DFT results

When the reaction SiF2N(CH3)2* → SiFN(CH3)2* + F* on Si-terminated hexagonal MoSi2(10-11) is calculated with harmonic transition-state theory on r2SCAN+rVV10//rev-vdW-DF2 (remark: the same calculation in rev-vdW-DF2 missed its lab check on barriers; the surface itself rearranges; the barrier may be too low, as DFT didn't follow the whole path), the log10(k_f/s⁻¹) at 200 °C is 4.2, the log10(k_f/s⁻¹) at 300 °C is 5.7, the log10(k_f/s⁻¹) at 400 °C is 6.8 and the 300 °C reverse rate constant per site at unit coverages, log10(k/s⁻¹) is 6.4.
We ran DD-PBE0 on HSE06 geometries on the N_O-V_In associate in monoclinic IGZO (InGaZnO4) (space group #10) (Ga and Zn ordered in rows, charge 0, spin 1, on the In site with 6 O at a mean 2.19 Å and the O site with 1 Ga and 3 In at a mean 2.15 Å, about C1 symmetry, nucleus: Zn with 4 O at 1.94 to 2.19 Å and 1 N at 2.13 Å, 2.13 Å from the atom with the most spin) (remark: the isotropic part lacks core polarization) and found that its a_iso(⁶⁷Zn) is 23.9 MHz and its ⁶⁷Zn anisotropic hyperfine constant b (A∥ = a + 2b) is 2.99 MHz.
When the reaction AlMe2(OiPr) → C5H12AlO* + H* (by C-H scission; AlMe2(OiPr) = isopropoxodimethylaluminium) on bare Co(0001) slab (0.84 nm² slab cell, gas phase at 10 Pa) is calculated with transition-state theory on optB88-vdW//r2SCAN+rVV10 (remark: r2SCAN+rVV10 missed its lab check on sticking probabilities; assumes that the H is carried off; with estimated vibrations), the base-10 logarithm of the per-site net rate in s⁻¹ at 150 °C, assuming no competing reactions is 4.4, the base-10 logarithm of the per-site net rate in s⁻¹ at 250 °C, assuming no competing reactions is 4.3, the base-10 logarithm of the per-site net rate in s⁻¹ at 350 °C, assuming no competing reactions is 4.3 and the base-10 logarithm of the per-site net rate in s⁻¹ at 450 °C, assuming no competing reactions is 4.3.
We ran DD-r2SCAN on a F_O center in monoclinic hafnia (space group #14) (most stable configuration of each charge state) (remark: not checked against measurements) and found that its lowest eigenvalue of the elastic dipole tensor in charge state -1, with the Fermi level at the VBM (positive for lattice expansion) is 0.3 eV, its elastic dipole P_mid (intermediate eigenvalue, positive for outward expansion of the crystal), charge -1, E_F = VBM is 3.9 eV and its largest eigenvalue of the defect force-dipole tensor at charge -1, with the Fermi level at the valence band edge (positive when the defect expands the lattice) is 12.3 eV.
When O-vacancy defect near the interface of an amorphous ZrO2 film on amorphous Al2O3 (5.2 Å from interface 2 in a-Al2O3, coordinated by 3 Al, E_F at the a-ZrO2 VBM, chemical potential referenced to O2 molecules) is calculated with HISS (remark: one site in one model; a lower structure may be missing; not checked against measurements), the defect formation energy in charge state +2 is -2.31 eV.
When the Si_C-C_i associate in 4H-silicon carbide (space group #186) (4H polytype, charge 0, C1 symmetry, local vibrational mode: the 3rd highest of 3, mostly of atoms other than the defect's C, in a phonon gap) is calculated with r2SCAN meta-GGA, the fractional contribution to the mode kinetic energy from a Si neighbour 1.85 Å away from the C of the defect is 0.44, the normalised kinetic energy distribution (KED) weight of the Si atom contributing more to the mode out of 2 nearby is 0.21 and the fraction of the mode's kinetic energy on a nearby Si atom (smaller contribution of 2 such atoms) is 0.21.
We ran PBE0-D3(BJ)/SMD//B3LYP-D4 on the oxidation of the Si–H bond in the SiGe cluster model Si(GeH3)F2–H by HO2⁻ in water (3 additional explicit water molecules, 1 M etchant, stepwise oxidation) (remark: this method missed its lab check) and found that its ΔG‡ at 25 °C (maximum rise in G from the reactants or any prior minimum) is 53.3 kJ/mol and its log₁₀(k_TST/s⁻¹) per bond (25 °C, [etchant] = 1 M) is 3.5.
When the reaction SiH4(g) + Cl* → SiH3* + HCl(g) (exchange with a surface group; the two bonds swap partners) at a surface Ge atom next to Ge on Cl-covered Si(001)-2×1 (2.36 nm² cell) is calculated with rev-vdW-DF2//r2SCAN+rVV10 (remark: not checked against measurements), the pre-reaction adsorption energy, negative when bound is -0.13 eV.
We ran r2SCAN+rVV10 on the reaction O-H* + Mo(PhEt)2 → O-Mo(PhEt)(PhEt·H)* (Mo(PhEt)2 = bis(ethylbenzene)molybdenum) at a full inhibitor layer of ethanol (bound by EtOH + OH* → C2H5O* + H2O; 5.4 per nm²), less one molecule per cell, on amorphous Al2O3 film surface with an areal OH density of 7.2/nm² (A = 1.11 nm² per cell) (remark: not checked against measurements; a spectator ligand has slipped on or left its metal; an unconfirmed saddle; crowded by its periodic images; one patch of a glass that a learned potential made; the slab has a lower form) and found that its activation barrier relative to the adsorbed state is 2.62 eV.
We ran RPBE on cubic LiPtIn2 (space group #225) and found that its cell length a is 6.688 angstrom.
We ran HSE06 on r2SCAN geometries on a Ga atom (neighbours O at 1.88, 1.92, 1.93, 1.96 and 2.04 Å; nearest metal Ga at 2.87 Å; 5.18 Å from the defect) at interstitial H (charge 0; as a hydroxyl; nearest metals Ga at 2.1 Å, Ga at 2.4 Å, In at 2.7 Å, Ga at 2.7 Å and Ga at 3.3 Å) in In-Ga-O in the amorphous phase (In:Ga at. ratio 1:5) (remark: not checked against measurements; a learned potential made the glass; this method's Ga and In couplings were 30 to 70% too small in two measured radicals; the isotropic part lacks core polarization; this form is never the stable one in HSE06) and found that its isotropic component of the ⁶⁹Ga hyperfine coupling tensor is 79.5 MHz, its principal ⁶⁹Ga hyperfine coupling constant of smallest magnitude is 76.4 MHz, its ⁶⁹Ga hyperfine principal value (intermediate in magnitude) is 76.7 MHz and its ⁶⁹Ga hyperfine principal value (largest in magnitude) is 85.3 MHz.
When one impact of a neutral 15 eV Ar atom on Si(100)-(2×1):Br with one Br per dimer Si atom (incident along the normal, on a line that passes 0.93 Å from Br 2.1 Å above the top and 0.70 Å from Si at the top, slab at 0 K, depths below the host's highest atom, negative above it) is calculated with r2SCAN molecular dynamics (remark: one trajectory, not a mean), the projectile KE after 1.3 fs is 15.02 eV, the projectile KE after 8.9 fs is 14.97 eV, the projectile KE after 16.6 fs is 14.34 eV, the projectile KE after 24.8 fs is 10.52 eV, the projectile KE after 33.1 fs is 4.14 eV and the projectile KE after 37.8 fs is 3.90 eV.
When an O atom (bonded to 1 Ga and 3 Zn; 3.87 Å from the defect) at interstitial H (charge -1; as a hydroxyl; nearest metals Zn at 2.4 Å, Zn at 2.4 Å, Zn at 2.4 Å, Ga at 2.9 Å and Zn at 2.9 Å) in Ga-Zn-O in the amorphous phase (Ga:Zn at. ratio 1:5) is calculated with r2SCAN meta-GGA (remark: such values missed their lab check; a learned potential made the glass; metals trap two of the electrons, and in HSE06 such forms are almost never as stable as charge +1), the ¹⁷O QCC (C_Q) is 2.05 MHz and the electric-field-gradient (EFG) asymmetry η is 0.77.
We ran HISS on N on O's site in amorphous In-Ga-Zn oxide (In:Ga:Zn = 1:1:2) (at an O site originally bonded to Ga at 1.88 Å, Zn at 2.02 Å, Zn at 2.07 Å, Zn at 2.08 Å) (remark: a learned potential made the glass; not checked against measurements, and a related check on crystals missed; a single hole may be bound too weakly; one site in one model; may include the glass's own relaxation) and found that its (+1/0) level's depth below the conduction band minimum is 2.06 eV and its (+1/0) level relative to the valence band maximum is 1.40 eV.
When the reaction HF(g) → F(surface) + 1/2 H2(g) on germanium (100) surface, initially bare with p(2×2) buckled dimers, with 12.5 × 10¹⁴ F atoms/cm² adsorbed (surface area of 1.28 nm² per cell) is calculated with rev-vdW-DF2//r2SCAN+rVV10 (remark: r2SCAN+rVV10 missed its lab check on metals; a rebuilt layer, which a real surface needn't reach), the ΔE_r averaged over coverage from 0 to this value is -0.61 eV.
We ran r2SCAN+rVV10 on one Mo atom on free-standing monolayer 1H-WS2 with a vacancy of one W and three of its S neighbours (cut from the upper face) (at its deepest site) and found that its height relative to the layer mid-plane (negative below) is -0.09 angstrom, its Bader effective charge of Mo, positive for electron loss is 0.83 e, its local magnetic moment on the Mo atom from Hirshfeld partitioning is 0.00 Bohr magnetons, its net spin moment is 0 Bohr magnetons, its r_min(Mo–S) is 2.36 angstrom and its r_min(Mo–W) is 3.06 angstrom.
We ran r2SCAN+rVV10//rev-vdW-DF2 on SiI3CH3 adsorbed on Si-terminated TaSi2(10-12) (remark: the same calculation in rev-vdW-DF2 missed its lab check on binding energies) and found that its harmonic Gibbs free energy of adsorption at 10 Pa and 200 °C is 0.68 eV, its harmonic Gibbs free energy of adsorption at 10 Pa and 300 °C is 0.95 eV and its harmonic Gibbs free energy of adsorption at 10 Pa and 400 °C is 1.21 eV.
When a Si dangling bond, Si_3 backbonds, near the SiO2/Si0.75Ge0.25(001) interface with Si0.75Ge0.25 pseudomorphic to Si (0.8 Å into the Si0.75Ge0.25 from interface 2, total charge 0, reaction: Si• + NH3 → Si-NH2 + H) is calculated with LC-ωPBE + transition-state theory with a kT/h prefactor (remark: one path at one site in one model; the bonds that change differ from those named; the released atom ends up bonded, not free; the products have a lower arrangement; not checked against measurements), the base-10 logarithm of the reverse rate constant (s⁻¹) including zero-point energy at 125 °C is 1.8 and the base-10 logarithm of the reverse rate constant (s⁻¹) including zero-point energy at 400 °C is 6.6.
When layer-doped antipolar Pbca ZrO2 (12.5% Ge on a cation basis, filling in turn neighboring cation planes whose normal is the polar phase's b axis) (fully relaxed Zr28Ge4O64 supercell) is calculated with r2SCAN meta-GGA (remark: not checked against measurements; the monoclinic phase is strongly distorted), the energy relative to the monoclinic phase is 95.6 meV per formula unit.
When gaseous Fe(C2H4)(CO)3 (name: tricarbonyl(ethylene)iron) is calculated with r2SCAN-D4//ωB97X-D3(BJ) (remark: not checked against measurements; a ground state's spin is unsure), the first vertical ionization energy is 7.95 eV, the adiabatic ionization energy (AIE) is 7.66 eV, the vertical electron affinity is 1.59 eV and the adiabatic EA is 2.32 eV.
We ran harmonic transition-state theory on r2SCAN+rVV10//rev-vdW-DF2 on the reaction AlH(EtCp)* → Al(EtCp)* + H* on Al-terminated RuAl(100) (remark: the same calculation in rev-vdW-DF2 missed its lab check on barriers) and found that its log10(k_f/s⁻¹) at 200 °C is 4.0, its log10(k_f/s⁻¹) at 300 °C is 5.6, its log10(k_f/s⁻¹) at 400 °C is 6.8 and its 300 °C reverse rate constant per site at unit coverages, log10(k/s⁻¹) is 12.1.
When the gas-phase reaction Al(CH2CHCH2)(N(CH3)2)2 → AlH(CH2CHCH2)(N(CH3)2) + CH3NCH2 is calculated with transition-state theory on CCSD(T)//PBE0-D3(BJ) with Lindemann falloff (remark: the same calculation in ωB97M-V missed its lab check on main-group rates), the log10(k_uni/s⁻¹) at 300 °C, 100 Pa N2 buffer gas is -3.0.
We ran PBEsol + Landauer transport on Co at the Σ7 (111) twist grain boundary in fcc Cu (on Cu sites, solute coverage 2.58 atoms/nm²) (remark: the same calculation in r2SCAN missed its lab check on pure metals' clean boundaries; the solute hardly binds there; the solute's site lies off the boundary plane; the solute changed the boundary's structure; the functionals differ widely on the added resistance; what a magnetic solute adds depends strongly on the functional; may not be converged) and found that its spin-up areal resistance is 0.268 fΩ m² and its spin-down specific resistance is 1.22 fΩ m².
We ran PBEsol ΔSCF on r2SCAN geometries on the As_Ge-F_O associate in rutile germania (charge 0, atom: As with 5 O at 1.85 to 2.12 Å and 1 F at 2.31 Å, part of the defect) (remark: such values missed their lab check) and found that its As 3d core-level binding energy shift relative to substitutional As on the Ge site in charge state +1 is -2.05 eV.
We ran r2SCAN+rVV10 on Ag substitutional at the Sn site of freestanding single-layer 1T-SnS2 and found that its favored charge state with the Fermi energy at the gap centre is 0.00 e.
When one Kr atom in a-HfSiO4 is calculated with PBE0-D3(BJ) on r2SCAN+rVV10 geometries (remark: not checked against measurements; a learned potential made the glass), the median lowest-site insertion energy E_ins (5 cells, free-gas reference, negative = bound) is -0.19 eV.
When CH2 adsorbate on the (0001) surface of α-quartz SiO2 with a geminal silanol coverage of 9.7 per nm² (adsorbed without dissociation, 0.70/nm²) is calculated with ωB97M-V//r2SCAN+rVV10 (remark: the same calculation in r2SCAN+rVV10 missed its lab check; at best metastable, as a reacted form is lower in r2SCAN+rVV10), the adsorption energy, negative when adsorption is favourable is -1.02 eV.
We ran r2SCAN-D4//ωB97X-D3(BJ) on the gas-phase dissociative electron attachment e⁻ + EtPO3H2 → CH3CHP(O)(OH)2 + H⁻ (parent molecule: ethylphosphonic acid) (remark: not checked against measurements) and found that its thermochemical threshold at 0 K is 3.29 eV.
We ran r2SCAN meta-GGA on Cu at a (10-12)[1-210] STGB in hcp Ru (on Ru sites, solute coverage 2.92 atoms/nm²) and found that its minimum Cu-Ru internuclear distance is 2.51 angstrom, its Cu solute Bader net charge is 0.03 e and its normal expansion relative to the clean grain boundary is -0.09 angstrom.
We ran harmonic transition-state theory on optB88-vdW//rev-vdW-DF2 on SiH3CH3* → CH3* + SiH3* on Si-terminated PtSi(011) (b < a < c) (remark: the same calculation in rev-vdW-DF2 missed its lab check on barriers) and found that its log10(k_f/s⁻¹) at 200 °C is -2.3, its log10(k_f/s⁻¹) at 300 °C is 0.1, its log10(k_f/s⁻¹) at 400 °C is 1.7, its 300 °C reverse rate constant per site at unit coverages, log10(k/s⁻¹) is -10.9 and its reactive sticking coefficient at 300 °C (log10) is -11.6.
When an F atom (bonded to W; one of 2 alike) of intact adsorbed WF6 on clean TiN(100) surface (adsorbate coverage of 0.86 per nm²) is calculated with RPBE ΔSCF on r2SCAN+rVV10 geometries (remark: not checked against measurements), the F 1s BE shift (after adding the work function of the surface without adsorbates, reference: F attached to W in WF6 vapor) is -6.79 eV.
When the reaction cyclo[CH(SiH3)CHCHCHCH]* → (Cp)* + SiH3* on Si-terminated IrSi(011) (axes b < a < c) is calculated with rev-vdW-DF2 (remark: not checked against measurements), the Δ_rE for separately adsorbed species is -0.83 eV.